Calculations on the Hᵢ–Nᵢ pair in baddeleyite-type hafnium(IV) oxide (net spin 1 μB at charge -1 and 0 μB at charge -2, in a metastable form at charge -2) with HISS (remark: one charge is never the lowest (negative U); the same atoms are lower as another defect; the host also self-traps holes; such values missed their lab check) yield an Eem for hole capture at q = -2 (vertical, if radiative) of 1.73 eV and a Franck-Condon photoionization energy for hole release from charge -1 of 5.25 eV.